Calculated properties

With RPBE, we obtain for the W(110)/2 ML Ti(0001)/W(110) (bcc/hcp/bcc) stack (listed from the bottom up, matched at 15:14:15 surface cells, strained by up to 1.3%, close-packed rows parallel) (remark: the same calculation in r2SCAN missed its lab check; an idealized interface; a layer is distorted or partly rebuilt) a work of adhesion between the Ti and the upper W of 4.62 J m⁻². With PBEsol, we obtain for the bcc Mo(110) / Mo-terminated A15 Mo3Al(001) junction (listed from the bottom up, matched at 14:4 surface cells, strained by up to 2.3%, close-packed rows parallel) (remark: the same calculation in r2SCAN missed its lab check; an idealized interface; a lower structure may exist) a work of adhesion between lower Mo and upper Mo3Al of 4.86 J m⁻².